According to DFT (r2SCAN), BeAl2SiN4 (I-42m, tetragonal) has an elastic modulus c11 of 333 GPa, an elastic modulus c12 of 155 GPa, an elastic modulus c13 of 161 GPa, an elastic modulus c33 of 359 GPa, an elastic modulus c44 of 210 GPa and an elastic modulus c66 of 203 GPa.
According to r2SCAN and PBEsol+U, CoGaCr4S8 (F-43m, cubic) has an elastic modulus c11 of 145 GPa, an elastic modulus c12 of 70.4 GPa and an elastic modulus c44 of 51.8 GPa.
At the DFT (r2SCAN) level, gugiaite (Ca2BeSi2O7) shows an elastic modulus c11 of 225 GPa, an elastic modulus c12 of 81.8 GPa, an elastic modulus c13 of 60.8 GPa, an elastic modulus c33 of 208 GPa, an elastic modulus c44 of 49.5 GPa and an elastic modulus c66 of 93.6 GPa.
At the DFT (r2SCAN) level, ZnSiAsP (I2_12_12_1, orthorhombic) shows an elastic modulus c44 of 70.6 GPa, an elastic modulus c55 of 69.4 GPa and an elastic modulus c66 of 67.7 GPa.